Computed values

Q: What does r2SCAN give for InGa2Sb2As (P3m1) (at 6 GPa)?
A: The unit-cell parameter a is 4.207 Å, the unit cell dimension c is 10.29 Å, the theoretical density is 6.026 g/cm^3, the ⟨d$_{NN}$⟩ is 2.515 Å and the mean bond length between the Sb site and its 4 nearest neighbours is 2.598 Å.